DFT results

Compound; Space group; System; Functional; Remark; Effective mass of electrons [m₀]
carbon diselenide; Pa3̄, No. 205; at 6 gigapascals; mBJ; -; 1.39
C₁₀H₄Cl₂N₄Te₄; P2₁/c, No. 14; -; vdW-DF2; doubtful; 0.75
Ga₅Al₃Te₃Se₅; P3m1, No. 156; at 1 gigapascals; r2SCAN+D3(BJ); -; 0.47
Li2Lu2Pd2SiGe; R3m; -; PBEsol; -; 0.38
carbon dioxide-III; Cmce, No. 64; at 2 gigapascals; r2SCAN+D3(BJ); -; 0.74
Co8P8Te5Se3; P1; -1% biaxial strain in the (001) plane; HSE06; -; 1.08
C₁₀H₈I₂N₂Pt; C2/c, No. 15; -; r2SCAN+D3(BJ); doubtful; 2.87
C₂₆H₂₆Br₂N₂O₃; P1̄, No. 2; -; r2SCAN+D3(BJ); doubtful; 4.98